Simulation summary

Task: estimate the r2SCAN result for Fe1 O6 Ru1 Sr2 (space group P4/mmm).
Answer: net magnetization 0.00 μ_B/atom

Task: estimate the derived from the RPA on formation and cohesion (on PBEsol's orbitals) result for Ga1 Li7 Si1 (space group P3m1).
Answer: formation energy per lithium atom in the random phase approximation -0.27 eV

Q: What does r2SCAN+rVV10 give for CmWO₃N (space group Cc)?
A: The site magnetic moment (max.) is 6.47 μB, the magnetization is 0.00 T and the energy change from FM to the most stable non-FM ordering is -7 meV per magnetic atom.

Task: estimate the r2SCAN+D4 result for thionyl chloride (space group C2).
Answer: theoretical bandgap energy 2.21 eV